Fe5Ir (P4/mmm, no. 123) by PET-OMat-S (machine-learned potential) => K_0 150 GPa
Al2Ga4NP3As2 (Pm) by GFN1-xTB (tight binding) => K_0 68 GPa
Na3Ba3AsSb2 (P-62m, no. 189) by PET-MAD-S 1.6 (machine-learned potential) => K_0 28 GPa
Ta4RhCo (P4/mcc, no. 124) by PET-OMat-S (machine-learned potential) => K_0 217 GPa
Hf3Co2Au3 (P-62m) by DFT-PBEsol => K_0 174 GPa
Fe5Si (Cmmm, no. 65) by DFT-PBEsol => K_0 232 GPa
Ba2GeBi2 (C2/m, no. 12) by PET-OMat-S+D3(BJ) (machine-learned potential) => K_0 32 GPa
lithium indium diselenide (LiInSe2) (I41/amd, no. 141) by MACE-MPA-0 (machine-learned potential) => K_0 35 GPa
LiNbO3-type zinc metagermanate by DFT-PBEsol => K_0 216 GPa
YScRuAg (P4mm, no. 99) by PET-OMat-S (machine-learned potential) => K_0 84 GPa
Ba3In2Ge2 (Immm, no. 71) by PET-MAD-S 1.6 (machine-learned potential) => K_0 34 GPa
Sn2Si4CGe5 (R3, no. 146) by PET-OMat-S (machine-learned potential) => K_0 68 GPa
AgAl4InSe8 (P-42m, no. 111) by DFT-r2SCAN => K_0 38 GPa
Ga5Sb3Se3 (Pmm2) by PET-OMAD-S (machine-learned potential) => K_0 32 GPa
Nb3V2N5 (Cm, no. 8) by MACE-MPA-0 (machine-learned potential) => K_0 330 GPa
In2V2O7 (C2/m, no. 12) by DFT-r2SCAN => K_0 150 GPa
Nb6Zr2VCr3 (Cmmm) by DFT-PBEsol => K_0 166 GPa
Mo3Co3Al2 (R32, no. 155) by MACE-MPA-0 (machine-learned potential) => K_0 210 GPa
AlTiSiN (P63mc, no. 186) by MACE-MPA-0 (machine-learned potential) (remark: doubtful: it relaxed to a cell whose proportions differ from the given one's by over 8%) => K_0 153 GPa
Mg5CdSSe5 (P31m, no. 157) by SevenNet-0 (machine-learned potential) => K_0 46 GPa
Cr2Pd5Pt (I4/mmm) by DFT-PBEsol (remark: not the ground state) => K_0 207 GPa
Ba2CdAsBi (Cmc21, no. 36) by PET-MAD-S 1.6+D3(BJ) (machine-learned potential) => K_0 34 GPa
yttrium disulfide (YS2) (P-1, no. 2) by SevenNet-0+D3(BJ) (machine-learned potential) => K_0 71 GPa
CrPd8 (I4/mmm, no. 139) by DFT-r2SCAN (remark: not the ground state) => K_0 176 GPa